Computed values

Calculations on a (0001)-oriented surface of rhombohedral ZnGaAl [R3̄m, rhombohedral] (20.6 Å slab) with DFT (PBEsol) yield a DOS near EF (about ±0.2 eV) of 0.315 states/eV per atom.
Calculations on the (100) surface of WMoSi4 [Cmmm] (11.4 Å film) with DFT (PBE) yield a DOS near EF (about ±0.2 eV) of 0.455 states/eV per atom.
Calculations on a (101̄0)-oriented surface of trigonal NiZnSn₂ [P3̄m1, trigonal] (3.6 Å slab) with DFT (PBE) yield a DOS near EF (about ±0.2 eV) of 0.686 states/eV per atom.
With DFT (PBE), we obtain for a (1 0 0)-oriented surface of orthorhombic Rh₂GeSi [Pmn2₁, orthorhombic] (4.8 Å slab) a DOS near EF (about ±0.2 eV) of 0.783 states/eV per atom.
With DFT-LDA, we obtain for the (110) surface of TiCoCu2 [Pmmm] (4.3 Å film) (remark: doubtful) a DOS near EF (about ±0.2 eV) of 1.152 states/eV per atom and a largest atomic spin magnetic moment of 0.632 μB.
Calculations on orthorhombic CuAl₂ [Cmmm, orthorhombic] with revPBE+D3(BJ) yield a DOS near EF (about ±0.2 eV) of 0.338 states/eV per atom.
Calculations on the (110) surface of TiTaGe2Si2 [F222] (4.2 Å film) with r2SCAN meta-GGA yield a DOS near EF (about ±0.2 eV) of 0.363 states/eV per atom.
With DFT (PBEsol), we obtain for a (0 0 1)-oriented surface of B19 MoIr [Pmma, orthorhombic] (9.7 Å slab) a DOS near EF (about ±0.2 eV) of 0.923 states/eV per atom.
Calculations on a (0001)-oriented surface of trigonal TiTa₂ [P3̄m1, trigonal] (5.7 Å slab) with DFT (PBE) yield a DOS near EF (about ±0.2 eV) of 1.360 states/eV per atom.
With DFT-LDA, we obtain for a (1 1 0)-oriented surface of orthorhombic TiNbSi₄ [F222, orthorhombic] (4.2 Å slab) a DOS near EF (about ±0.2 eV) of 0.767 states/eV per atom.
With DFT (PBEsol), we obtain for the (110) surface of rock-salt TiN [Fm-3m] (9.0 Å film) a DOS near EF (about ±0.2 eV) of 0.379 states/eV per atom.
Calculations on a (1 0 0)-oriented surface of tetragonal CaFe₂PAs [I4mm, tetragonal] (5.9 Å slab) with DFT-LDA (remark: doubtful) yield a DOS near EF (about ±0.2 eV) of 0.988 states/eV per atom.
With DFT (PBEsol), we obtain for HfZr5Au2Ag [Fmm2] a DOS near EF (about ±0.2 eV) of 0.583 states/eV per atom.
Calculations on the (10-10) surface of LiMg2 [R32] (4.7 Å film) with DFT (PBE) (remark: doubtful) yield a DOS near EF (about ±0.2 eV) of 0.473 states/eV per atom.
With DFT (PBE), we obtain for tetragonal Ti₂NbN₃ [I4/mmm, tetragonal] a DOS near EF (about ±0.2 eV) of 0.427 states/eV per atom.
With DFT (PBEsol), we obtain for tetragonal InLiO [P4/mmm, tetragonal] a DOS near EF (about ±0.2 eV) of 0.141 states/eV per atom.
Calculations on the (110) surface of YPdGe [F-43m] (9.1 Å film) with DFT (PBE) (remark: doubtful) yield a DOS near EF (about ±0.2 eV) of 0.490 states/eV per atom.
Calculations on orthorhombic TaWSi₄ [Cmmm, orthorhombic] with r2SCAN+SOC yield a DOS near EF (about ±0.2 eV) of 0.217 states/eV per atom.
With DFT-LDA, we obtain for a (0 0 1)-oriented surface of tetragonal Zr₂Ag [I4/mmm, tetragonal] (18.2 Å slab) a DOS near EF (about ±0.2 eV) of 1.121 states/eV per atom.
With DFT (PBE), we obtain for the (110) surface of Cu [Fm-3m] (5.1 Å film) a DOS near EF (about ±0.2 eV) of 0.341 states/eV per atom.
Calculations on a (0 1 0)-oriented surface of orthorhombic AuCuIn₈ [C222, orthorhombic] (17.9 Å slab) with DFT-LDA (remark: doubtful) yield a DOS near EF (about ±0.2 eV) of 0.379 states/eV per atom.
Calculations on the (11-20) surface of LiOsO3 [R-3c] (7.6 Å film) with r2SCAN meta-GGA yield a DOS near EF (about ±0.2 eV) of 0.367 states/eV per atom.
Calculations on a 2D slab of tetragonal In₂SbBi [P4mm, tetragonal] (4-layer) with rVV10 (remark: doubtful) yield a DOS near EF (about ±0.2 eV) of 0.256 states/eV per atom.
Calculations on a (1 1 0)-oriented surface of cubic NiCuSi [F4̄3m, cubic] (9.5 Å slab) with r2SCAN meta-GGA yield a DOS near EF (about ±0.2 eV) of 0.445 states/eV per atom.